Calculated properties

| Crystal | Case | Functional | Remark | Energy relative to the P3m1 phase [meV per atom] |
|---|---|---|---|---|
| moissanite-6H (silicon carbide) | started as P63mc | WC | doubtful: it includes the strain energy of another functional's geometry | -0.25 |